formula & system & method & remark & result \\
\hline
amorphous In-Ga-Zn oxide (In:Ga:Zn = 1:4:1) & O atom (neighbours Ga at 1.85 Å (which has 4 O), Ga at 1.91 Å (5 O), Ga at 2.05 Å (5 O); 2.34 Å from the defect) at an O vacancy (charge +2; the missing O was bonded to 1 In and 2 Ga; nearest metals Ga at 2.1 Å, Ga at 2.3 Å, Ga at 2.5 Å, In at 2.9 Å and Ga at 2.9 Å) & r2SCAN with half a core hole & such values missed their lab check; a learned potential made the glass & E_onset(with defect) − E_onset(without defect) for the same atom's O K-edge absorption -0.79 eV; O K-edge XANES centroid shift (same atom, with defect minus without) -0.30 eV \\
WF6* dissociation into WF5* and F* on the Si-terminated (112) surface of tetragonal WSi2 with 6.4 preadsorbed Cl atoms per nm² & 1.24 nm² cell & harmonic transition-state theory on rev-vdW-DF2 & this method missed its lab check on clean surfaces' barriers; the surface itself rearranges; the layer has a lower arrangement that the search missed; may include a further rebuilding of the surface; may be too fast, as any rise to the separated fragments isn't counted & log10 k_fwd (s⁻¹) at 200 °C 5.9; log10 k_fwd (s⁻¹) at 300 °C 7.0; log10 k_fwd (s⁻¹) at 400 °C 7.8 \\
diffusion of the pair of substitutional Cl and a vacancy on N sites along the (11-22) twin boundary in WC-type TaN & - & r2SCAN & not checked against measurements & energy barrier to migration along [1-100] 3.56 eV; energy barrier to migration along [11-2-3] 3.25 eV \\
gaseous CoH(CO) & name: carbonylhydridocobalt & binary-encounter-Bethe (BEB) theory on Hartree-Fock orbitals with an ωB97M-V threshold & not checked against measurements & σ_ion (total, electron impact, 10 eV) 0.105 Å² \\
amorphous InGaZnO4 with an amorphous HfO2 overlayer & O atom (bonded to 1 H at 0.98 Å and 2 Hf at 2.09 to 2.31 Å; bonded to the added H; 4.1 Å into the amorphous HfO2 from the interface) at an O vacancy with added 2 H (charge +4; 5.3 Å into the amorphous HfO2 from the interface) in a stack & r2SCAN ΔSCF on HSE06 geometries & atoms' shifts narrowly missed their lab check; one small model of the interface; includes a wider rearrangement of the stack; the passivant doesn't stay bonded at the defect & XPS binding-energy shift of O 1s from the same atom's defect-free value 2.28 eV \\
corundum (aluminum oxide) & defect pair of an Y-for-Al substitution and a C-for-Al substitution, charge +2, C1 symmetry, local vibrational mode: the 2nd highest of 3 & HSE06 at r2SCAN's lattice & its lab check passed, but had no case like this & ω_harm 1448 1/cm \\
amorphous HfAl2O5 network & reaction Al-O + H2 → Al-H + H-O of one molecule with one Al-O bond, mean over 3 typical bonds & rev-vdW-DF2 on r2SCAN+rVV10 geometries & barely checked against measurements; a learned potential made the glass; probably about 0.2 eV too low, to judge by coupled cluster on molecules; the search is unsure in glasses with a metal; many such bonds gave no path; at some sites the attacked bond doesn't fully break & E(TS) − E(free molecule) − E(empty glass) 2.66 eV \\
clean InN(0001)-(2×2) with In adatoms & neutral Zn atom on In's site, 1.30 nm² cell & rev-vdW-DF2//r2SCAN+rVV10 & r2SCAN+rVV10 missed its lab check; includes a rearrangement of the surface; the polar slab has an unscreened field; the reference's carrier lies at the surface, so it depends on that one's depth & E_seg from atomic layer 5 to a surface-layer site carrying an adatom (negative if favourable) -0.97 eV \\